First-principles data

Compound	Symmetry	Functional	Minimum technetium–nitrogen bond distance d_min [Å]	Minimum calcium–nitrogen bond distance d_min [Å]	Minimum actinium–nitrogen bond distance d_min [Å]
monoclinic CaAcTcN4	P2_1/m	r2SCAN	1.76	2.42	2.61